Calculated properties

Calculations on CaTh₄N₄ (#87) with DFT-r2SCAN yield an average volume per atom of 19.2 A^3/atom.
Calculations on LaGaN₂ (#129) with DFT-r2SCAN yield a ρ of 7.09 g cm⁻³, a cohesive energy (E_coh) of 5.04 eV atom⁻¹ and a N(EF) of 0.073 per eV per atom.
With DFT-r2SCAN, we obtain for the (10-14) surface of Ta4N3 (R-3m) a surface energy of 2.79 J m-2.
With DFT-r2SCAN, we obtain for Cu₂WO₄ (#5) a K0 of 66 GPa.
With DFT-r2SCAN, we obtain for LaPd₃Pt₂ (#191) an average volume per atom of 18.6 A^3/atom.
With DFT-HSE06, we obtain for Ba₈Sr₈Ca₇GdTaMo₇O₄₈ (#1) a calculated VBM–CBM gap of 3.51 eV.
Calculations on the (100) surface of P₄S₃I₂ (#62) with RPBE yield a DFT-RPBE adsorption energy E_ads of H of 0.67 eV.
With DFT-r2SCAN, we obtain for Pd₄Se (#114) a magnetic moment per atom of 0.00 μ_B/atom.